First-principles data

Formula & Space group & System & Method & Result \\
\hline
cubic Zr$_{6}$PtCd & Pm$\bar{3}$ & neutral cadmium vacancy defect (VCd), Cd-rich regime & DFT (r2SCAN) & formation energy E$_{f}$ 3.17 eV \\
CeTh3O8 & R-3m & - & DFT (r2SCAN) & calculated density 9.30 g/cm3; decomposition energy (negative if stable) 4 meV/atom; cohesive energy per atom 7.78 eV atom⁻¹ \\
trigonal Mg$_{2}$Sc$_{2}$Zr$_{2}$N$_{3}$ & P$\bar{3}$m1 & - & DFT (r2SCAN) & calculated density 4.33 g/cm3; cohesive energy per atom 5.51 eV atom⁻¹; density of states at the Fermi level 0.438 per eV per atom \\
tetragonal Y$_{4}$SbTe$_{4}$ & I4/m & - & DFT (r2SCAN) & net magnetic moment μ 0.00 μB/atom \\